Formula & Case & Functional & Remark & Adsorption energy before reaction (negative if bound) [eV] & Reaction energy (from the separated reactants to the separated products) [eV] & Reaction energy (from the separated reactants to the separated products, at the best site found) [eV] & Reaction energy (from the separated reactants to the adsorbed products, before desorption) [eV] & Desorption energy of the gaseous product [eV] \\
\hline
hydroxylated α-cristobalite SiO$_2$(101) (single silanols, 4.9 OH/nm²) & reaction O-InMe(dmp)* + H2O → O-In(OH)(dmp)* + CH4 (co-reactant's ligand exchange; following O-H* + InMe2(dmp) → O-InMe(dmp)* + CH4; the grafted In is bonded to one O of the surface; dmp = 3-dimethylaminopropyl), in-plane supercell area of 1.63 nm² & RPBE//r²SCAN+rVV10 & not checked against measurements & -0.34 & -0.90 & -1.14 & -0.81 & -0.09 \\